{"formula": "cobalt distannide", "case": "(100) film, around 13 Å in thickness", "xc": "DFT (LDA)", "density of states within about 0.2 eV of the Fermi level [states/eV per atom]": 0.713}
{"formula": "(100)-oriented Ta3Ge2 surface", "sg": "P4/mbm", "case": "t_film = 13.6 Å", "xc": "HSE03", "density of states within about 0.2 eV of the Fermi level [states/eV per atom]": 0.368}
{"formula": "PdNi4", "case": "(110) film, approximately 8 Å thick, {210} in cubic notation", "xc": "hybrid DFT (HSE06)", "density of states within about 0.2 eV of the Fermi level [states/eV per atom]": 0.225, "spin polarisation near the Fermi level [%]": -4.45, "largest spin moment on one atom [μB]": 1.110}
{"formula": "VTaCSe2", "sg": "P3m1", "case": "sheet, 1 layer thick", "xc": "HSE06+D3(BJ)", "density of states within about 0.2 eV of the Fermi level [states/eV per atom]": 0.172}
{"formula": "(100)-oriented Sc2Mn2Ga2C surface", "sg": "C2/m", "case": "t_film = 8.7 Å", "xc": "DFT (PBEsol)", "remark": "doubtful", "density of states within about 0.2 eV of the Fermi level [states/eV per atom]": 0.723, "spin polarisation near the Fermi level [%]": 4.13, "largest spin moment on one atom [μB]": 2.669}
{"formula": "Ta2Pt4Ni3", "case": "(001) film, thickness: approx. 8 Å, indexing: ordered cell, substitution: Ru for outermost Ni", "xc": "LDA (VWN)", "density of states within about 0.2 eV of the Fermi level [states/eV per atom]": 1.243}
{"formula": "TiTa8", "sg": "I4/mmm", "xc": "vdW-DF", "density of states within about 0.2 eV of the Fermi level [states/eV per atom]": 1.516}
{"formula": "TaMo2Se6", "sg": "Cm", "case": "sheet, 2L", "xc": "r2SCAN+D3(BJ)", "density of states within about 0.2 eV of the Fermi level [states/eV per atom]": 0.404}
{"formula": "(110)-oriented RuRhZnSn surface", "sg": "F-43m", "case": "t_film = 4.4 Å", "xc": "r2SCAN+rVV10", "density of states within about 0.2 eV of the Fermi level [states/eV per atom]": 1.234}
{"formula": "Ba2Au6AgZn", "sg": "C2/m", "xc": "DFT (r2SCAN)", "density of states within about 0.2 eV of the Fermi level [states/eV per atom]": 0.326}
{"formula": "(101)-oriented hafnium diantimonide surface", "sg": "I4/mcm", "case": "t_film = 11.3 Å", "xc": "optB88-vdW", "density of states within about 0.2 eV of the Fermi level [states/eV per atom]": 0.416}
{"formula": "Au4Ag4Sn", "sg": "I4/mmm", "xc": "HSE12s", "remark": "doubtful", "density of states within about 0.2 eV of the Fermi level [states/eV per atom]": 0.192}
{"formula": "Ru5Rh", "case": "(100) film, ~12 Å thick ({10-11} of the parent hexagonal lattice)", "xc": "DFT (r2SCAN)", "density of states within about 0.2 eV of the Fermi level [states/eV per atom]": 0.963}
{"formula": "(10-10)-oriented RuCoNi2 surface", "sg": "R-3m", "case": "t_film = 6.6 Å", "xc": "optPBE-vdW", "density of states within about 0.2 eV of the Fermi level [states/eV per atom]": 1.594, "spin polarisation near the Fermi level [%]": -38.46, "largest spin moment on one atom [μB]": 1.829}
{"formula": "Mg2Zr2Ti", "sg": "I4/mmm", "xc": "DFT (PBEsol)", "density of states within about 0.2 eV of the Fermi level [states/eV per atom]": 0.668, "shear modulus (Hill average) [GPa]": 37.02, "Young's modulus (Hill average) [GPa]": 93.95, "elastic constant C11 [GPa]": 149.6, "elastic constant C12 [GPa]": 18.11, "elastic constant C13 [GPa]": 44.62}
{"formula": "Au8Ag", "case": "(110) film, about 12 Å thick ({100} on the underlying cubic axes), with Cu for the outermost Au", "xc": "DFT (PBEsol)", "density of states within about 0.2 eV of the Fermi level [states/eV per atom]": 0.319}